| compound | space group | system | theory | remark | top zone-centre optical mode [cm^-1] |
|---|---|---|---|---|---|
| tetragonal Ga₂CaSiN₄ | I4̄2m, #121 | at 12 GPa | DFT (r2SCAN) | without LO-TO splitting | 911 |
| rhombohedral PbAg₂SrCl₆ | R3̄, #148 | at 3 GPa | DFT (PBEsol) | without LO-TO splitting | 249 |
| rhombohedral InTi₂N | R3̄m, #166 | - | hybrid DFT (HSE06) | without LO-TO splitting | 591 |
| MgPbHg2S4 | I-42m | - | DFT (r2SCAN) | without LO-TO splitting | 328 |
| MnZnSn | P4/nmm | on the lattice of MnZnGe | DFT (PBEsol) | without LO-TO splitting | 319 |
| cubic Ta₂NaKO₆ | Fm3̄m, #225 | -3% biaxial strain in the (001) plane | DFT (PBEsol) | without LO-TO splitting | 1047 |
| monoclinic Cd₃Be₂SeS₄ | Cm, #8 | - | DFT (r2SCAN) | without LO-TO splitting | 538 |
| PbGeSi3 | R3m | - | PET-MAD-S 1.6 (machine-learned potential) | without LO-TO splitting | 470 |
| trigonal IrCuK₂H₆ | P3̄m1, #164 | +0.5% biaxial strain in the (0001) plane | DFT (PBEsol) | without LO-TO splitting | 1953 |
| tetragonal Al₄NP₂Sb | P4̄m2, #115 | +0.8% biaxial strain in the (110) plane | MACE-MPA-0 (machine-learned potential) | without LO-TO splitting | 490 |
| Zr4V3CrGe4 | C2/m | at 15 GPa | DFT (r2SCAN) | without LO-TO splitting | 349 |
| Ga4PAsSb2 | Pmm2 | - | DFT (LDA) | without LO-TO splitting | 328 |
| rhombohedral Zn₃Cd₄S₅Te₂ | R3m, #160 | at 3 GPa | DFT (r2SCAN) | without LO-TO splitting | 342 |
| V4Co4SiGe3 | P-43m | at 8 GPa | SevenNet-0 (machine-learned potential) | without LO-TO splitting | 336 |
| trigonal PtLaI | P3̄m1, #164 | +1.5% biaxial strain in the (0001) plane | r2SCAN+D3(BJ) | without LO-TO splitting | 165 |
| tetragonal ZnHfAl | I4mm, #107 | - | PET-OMat-S (machine-learned potential) | without LO-TO splitting | 266 |